Simulation summary

| Compound | Space group | Case | Functional | Remark | Result | observed |
|---|---|---|---|---|---|---|
| TiNbCN | R3m | +1.12% shear strain between [1-100] and [0001] | LAK | - | density of states within about 0.2 eV of the Fermi level 0.338 states/eV per atom | - |
| MoTiSi4 | F222, no. 22 | - | rev-vdW-DF2 | - | density of states within about 0.2 eV of the Fermi level 0.354 states/eV per atom | - |
| NiFeW4B4 | C2/m, no. 12 | +3% biaxial strain parallel to (100) | DFT-PBEsol | - | density of states within about 0.2 eV of the Fermi level 0.410 states/eV per atom; energy relative to the unstrained cell 36.35 meV/atom; mean in-plane stress, positive in tension 18.36 GPa | - |
| FePtPdNi | P2/m | +1.5% uniaxial strain along [100] | DFT-PBE | - | density of states within about 0.2 eV of the Fermi level 1.108 states/eV per atom; mean Fermi velocity 2.873 10⁵ m/s; spin polarisation near the Fermi level -66.01 %; largest spin moment on one atom 3.166 μB; energy relative to the unstrained cell 2.352 meV/atom; uniaxial stress, positive in tension 3.569 GPa | - |
| ordered Hf0.6Zr0.4N | R-3m, no. 166 | - | DFT-PBEsol | - | density of states within about 0.2 eV of the Fermi level 0.311 states/eV per atom | - |
| PtSi | F-43m, no. 216 | under 12 GPa pressure | DFT-PBEsol | - | density of states within about 0.2 eV of the Fermi level 0.383 states/eV per atom; mean Fermi velocity 9.833 10⁵ m/s | - |
| TaNbGe2Si4 | Pmmm | at 2.5 GPa | DFT-PBE | - | density of states within about 0.2 eV of the Fermi level 0.385 states/eV per atom | - |
| Ga3Pb5 | Pmmm, no. 47 | - | DFT-PBE | - | density of states within about 0.2 eV of the Fermi level 0.478 states/eV per atom | - |
| BiAlSn2O6 | Fm-3m, no. 225 | - | DFT-PBE | - | density of states within about 0.2 eV of the Fermi level 0.044 states/eV per atom | - |
| Ni2CoSi6 | P-3m1, no. 164 | - | TPSS | - | density of states within about 0.2 eV of the Fermi level 0.194 states/eV per atom | - |
| NiPtRu2 | P3m1, no. 156 | -1% biaxial strain parallel to (0001) | DFT-PBEsol | doubtful: the average over energy may be far from the value at the Fermi level itself, and can even change the other way | density of states within about 0.2 eV of the Fermi level 1.314 states/eV per atom | - |
| Ge2Si2C | R3m, no. 160 | - | GFN1-xTB (tight binding) | - | density of states within about 0.2 eV of the Fermi level 0.148 states/eV per atom | - |
| Ti4HCl | P2/m, no. 10 | - | DFT-PBEsol | - | density of states within about 0.2 eV of the Fermi level 0.952 states/eV per atom | - |
| Bi2CuLiS6 | R3, no. 146 | - | DFT-PBE | - | density of states within about 0.2 eV of the Fermi level 0.827 states/eV per atom; elastic constant C11 59.78 GPa; elastic constant C12 49.01 GPa; elastic constant C13 39.90 GPa; elastic constant C33 64.48 GPa; elastic constant C44 5.92 GPa | - |
| PbAgAuNi | R-3m, no. 166 | under 5 GPa pressure | DFT-PBEsol | - | density of states within about 0.2 eV of the Fermi level 0.442 states/eV per atom | - |
| Cu2Au | I4/mmm, no. 139 | +1% strain applied along the [110] axis | WC | - | density of states within about 0.2 eV of the Fermi level 0.299 states/eV per atom; mean Fermi velocity 10.26 10⁵ m/s | - |
| Sc2PBr | Fmmm, no. 69 | under 3 GPa pressure | DFT (LDA) | - | density of states within about 0.2 eV of the Fermi level 0.636 states/eV per atom | - |
| Ni2OSI2 | Pmm2, no. 25 | sheared by +1.2% between the [010] and [001] axes | rev-vdW-DF2 | - | density of states within about 0.2 eV of the Fermi level 0.554 states/eV per atom; energy relative to the unstrained cell 0.026 meV/atom; shear stress 0.041 GPa | - |
| GeGa2Te4 | R-3m | +3% uniaxial strain along [0001] | r2SCAN+rVV10 | - | density of states within about 0.2 eV of the Fermi level 0.330 states/eV per atom | - |
| Pb2ZrFeO6 | Fm-3m | - | DFT-r2SCAN | - | density of states within about 0.2 eV of the Fermi level 0.384 states/eV per atom; spin polarisation near the Fermi level -99.99 %; largest spin moment on one atom 1.701 μB | - |
| NiRu7 | Im-3m, no. 229 | - | DFT (LDA) | - | density of states within about 0.2 eV of the Fermi level 2.128 states/eV per atom | - |
| γ-TiAl | P4/mmm | - | DFT-PBE | - | density of states within about 0.2 eV of the Fermi level 0.919 states/eV per atom; mean Fermi velocity 3.650 10⁵ m/s; shear modulus (Hill average) 69.85 GPa; Young's modulus (Hill average) 173.9 GPa; elastic constant C11 197.5 GPa; elastic constant C12 60.33 GPa | TiAl (γ, P4/mmm): shear modulus = 70.1 GPa, Young's modulus = 175 GPa |
| Ni2PdPtSi4 | Pm, no. 6 | - | DFT-r2SCAN | - | density of states within about 0.2 eV of the Fermi level 0.245 states/eV per atom | - |
| In8CdFe | C222, no. 21 | sheared by +5.4% between the [010] and [100] axes | DFT-PBE | - | density of states within about 0.2 eV of the Fermi level 0.566 states/eV per atom; spin polarisation near the Fermi level -29.28 %; largest spin moment on one atom 1.725 μB | - |